DFT results

According to PBE+D3(BJ), a sheet of MgZnCl4 (C2/m) (1 layer) has a cleaving energy of 0.2 J/m^2.
According to r2SCAN meta-GGA, a neutral vacancy on the Mo sublattice (V<sub>Mo</sub>) in trigonal molybdenum phosphide (MoP) (P3m1) (calculated in a cell of 36 atoms) has an average DOS within approximately ±0.4 eV of the Fermi level of 0.390 states/eV per atom.